DFT results

Formula; Space group; System; Functional; Result
A15 Nb3Pt; #223; -; PBEsol+DMFT; "long-time d-shell moment in the paramagnet (maximum over sites) 0.184 μ_B; largest equal-time local magnetic moment of any d shell 1.738 μ_B"
Hf3Ti2NbO10; Cm; neutral Hf vacancy (site 1 of 3), 48-atom cell, from the pure elements; PBEsol; defect formation energy 2.0 eV